Q: What does HSE06 give for KMo3S3 in P63/m?
A: The calculated bandgap energy is 0.0 eV.

Task: estimate the HSE06 result for cubic LiTiRhSn in F-43m.
Answer: calculated bandgap energy 1.6 eV

Task: estimate the HSE06 result for monoclinic TiOsP2 in P21/m.
Answer: calculated bandgap energy 0.0 eV

Q: What does HSE06 give for La2CdSe4 in I-42d?
A: The calculated bandgap energy is 2.0 eV.